Calculated properties

Compound, System, Functional, Remark, Result
low-density amorphous structure of InGaZnO4 at 5.24 grams per cubic centimetre, "Ga atom (neighbours O at 1.82, 1.87, 1.89 and 1.90 Å; nearest metal Zn at 2.88 Å; 5.29 Å from the defect) at an O vacancy holding one H (charge 0; as H on metal; the missing O was bonded to 2 Ga and 2 Zn; nearest metals Ga at 1.7 Å, Zn at 2.5 Å, Ga at 2.9 Å, In at 3.3 Å and Zn at 3.5 Å)", LAK on r²SCAN geometries, a learned potential made the glass; this form is never the stable one in HSE06, s-projected atomic spin population (PAW sphere) 0.002 electrons; atomic p spin population (PAW sphere) 0.002 electrons; spin-up minus spin-down d occupation in the atom's PAW sphere 0.002 electrons
amorphous InGaZnO_x (In/Ga/Zn molar ratio 3/1/2), "Zn atom (neighbours O at 1.96, 1.98, 2.02, 2.07 and 2.45 Å; nearest metal Ga at 2.93 Å; 2.88 Å from the defect) at interstitial H (charge 0; as H on metal; nearest metals Zn at 1.7 Å, In at 1.9 Å, In at 2.8 Å, Zn at 2.9 Å and Zn at 3.0 Å)", r2SCAN, a learned potential made the glass; the structure isn't a minimum in HSE06; this form is never the stable one in HSE06, s-projected atomic spin population (PAW sphere) -0.003 electrons; atomic p spin population (PAW sphere) -0.001 electrons; spin-up minus spin-down d occupation in the atom's PAW sphere 0.005 electrons
amorphous InGaZnO_x (In/Ga/Zn molar ratio 5/1/3), "In atom (neighbours O at 2.08, 2.09, 2.11, 2.22 and 2.34 Å; nearest metal Ga at 3.13 Å; 2.48 Å from the defect) at an O vacancy (charge +1; the missing O was bonded to 3 In and 1 Zn; nearest metals Zn at 1.8 Å, In at 2.2 Å, In at 2.3 Å, In at 2.5 Å and In at 3.6 Å)", LAK on r²SCAN geometries, a learned potential made the glass; it may ionize in a larger cell; this form is never the stable one in HSE06, s-projected atomic spin population (PAW sphere) 0.003 electrons; atomic p spin population (PAW sphere) 0.000 electrons; spin-up minus spin-down d occupation in the atom's PAW sphere 0.001 electrons
a-Ga-Zn-O (cation ratio Ga:Zn = 5:1), "H atom (neighbours Ga at 1.65 Å (which has 3 O), Ga at 1.97 Å (4 O); nearest O at 2.53 and 2.53 Å) at an O vacancy holding one H (charge 0; as H on metal; the missing O was bonded to 2 Ga and 1 Zn; nearest metals Ga at 1.8 Å, Zn at 2.0 Å, Ga at 2.2 Å, Ga at 2.6 Å and Ga at 2.8 Å)", HSE06 on r²SCAN geometries, a learned potential made the glass; this form is never the stable one in HSE06, s-projected atomic spin population (PAW sphere) 0.029 electrons
a-Ga-Zn-O (cation ratio Ga:Zn = 1:1), "Ga atom (neighbours O at 1.85, 1.90 and 1.90 Å; nearest metal Zn at 2.89 Å; 1.77 Å from the defect) with the most spin in its sphere at an O vacancy (charge +1; the missing O was bonded to 2 Ga and 2 Zn; nearest metals Ga at 1.8 Å, Ga at 1.8 Å, Zn at 2.3 Å, Zn at 2.4 Å and Zn at 3.5 Å)", HSE06 on r²SCAN geometries, a learned potential made the glass; this form is never the stable one in HSE06, s-projected atomic spin population (PAW sphere) 0.104 electrons; atomic p spin population (PAW sphere) 0.090 electrons; spin-up minus spin-down d occupation in the atom's PAW sphere 0.014 electrons
amorphous InGaZnO_x (In/Ga/Zn molar ratio 5/1/6), "H atom (neighbours Zn at 1.70 Å (which has 4 O), In at 2.28 Å (4 O); nearest O at 2.39 and 2.46 Å) with the most spin in its sphere at interstitial H (charge 0; as H on metal; nearest metals Zn at 1.7 Å, In at 2.3 Å, In at 2.5 Å, In at 3.1 Å and Zn at 3.2 Å)", r2SCAN, a learned potential made the glass; the structure isn't a minimum in HSE06; this form is never the stable one in HSE06, s-projected atomic spin population (PAW sphere) 0.194 electrons
amorphous In-Ga-Zn oxide (In:Ga:Zn = 2:3:1), "Zn atom (neighbours O at 1.99, 2.04, 2.08, 2.10 and 2.11 Å; H at 1.85 Å; nearest metal Ga at 2.98 Å; 1.85 Å from the defect) at interstitial H (charge 0; as H on metal; nearest metals Zn at 1.9 Å, Zn at 1.9 Å, In at 2.8 Å, In at 3.0 Å and Ga at 3.2 Å)", r2SCAN, a learned potential made the glass; this form is never the stable one in HSE06, s-projected atomic spin population (PAW sphere) -0.009 electrons; atomic p spin population (PAW sphere) -0.003 electrons; spin-up minus spin-down d occupation in the atom's PAW sphere 0.077 electrons
amorphous InGaZnO_x (In/Ga/Zn molar ratio 2/1/3), "Zn atom (neighbours O at 1.89, 1.96 and 2.16 Å; H at 1.69 Å; nearest metal Ga at 2.64 Å; 1.69 Å from the defect) at an O vacancy holding one H (charge 0; as H on metal; the missing O was bonded to 2 In, 1 Ga and 1 Zn; nearest metals Zn at 2.1 Å, In at 2.2 Å, In at 2.2 Å, Ga at 2.2 Å and Zn at 3.4 Å)", LAK on r²SCAN geometries, a learned potential made the glass; this form is never the stable one in HSE06, s-projected atomic spin population (PAW sphere) 0.010 electrons; atomic p spin population (PAW sphere) 0.015 electrons; spin-up minus spin-down d occupation in the atom's PAW sphere 0.006 electrons